Within DFT (PBEsol), TaVSb2O10 [Cm] is found to have a hole mass (harmonic mean over directions) of 2.079 m_e.
Within rev-vdW-DF2, a nanosheet of Mo2 S3 Se1 [Pm, #6] (1 layer thick) is found to have a hole mass (harmonic mean over directions) of 0.621 m_e.
MgSn2GeO4 [Pm] was studied in DFT-LDA, where its hole mass (harmonic mean over directions) equals 0.932 m_e.
Within DFT-LDA, a nanosheet of F6 Sn1 Zr1 [P2/c, #13] (2-layer stack) is found to have a hole mass (harmonic mean over directions) of 2.215 m_e.
C2 Ge1 Si3 [C222_1, #20] was studied in GLLB-SC, where its hole mass (harmonic mean over directions) equals 0.424 m_e.
Bi1 Lu1 O8 V2 [I-4, #82] was studied in PBE+U, where its hole mass (harmonic mean over directions) equals 1.391 m_e and its energy of mixing from LuVO4 and BiVO4 in the I41/a structure equals 8.914 meV/atom.
A nanosheet of O6 Pb5 Sn1 [Pm, #6] (2-layer stack) was studied in rVV10, where its hole mass (harmonic mean over directions) equals 2.367 m_e.
Ca6N2SbAs [Fm-3m] was studied in DFT-LDA, where its hole mass (harmonic mean over directions) equals 0.169 m_e.
Within LAK, Pb4 S1 Se2 Te1 [I4/mmm, #139] is found to have a hole mass (harmonic mean over directions) of 0.159 m_e.
A nanosheet of Mo1 Se1 Te1 [Cm, #8] (2-layer stack) was studied in rev-vdW-DF2, where its hole mass (harmonic mean over directions) equals 0.830 m_e.
Within DFT (PBEsol), N2 Si1 Zn1 [R3m, #160] is found to have a hole mass (harmonic mean over directions) of 0.567 m_e, a shear modulus (Hill average) of 92.97 GPa, a Young's modulus (Hill average) of 239.0 GPa, an elastic constant C11 of 334.8 GPa and an elastic constant C12 of 121.9 GPa.
Br3 Cl5 Zr2 [P1, #1] was studied in PBE+D3(BJ) (remark: doubtful), where its hole mass (harmonic mean over directions) equals 3.269 m_e.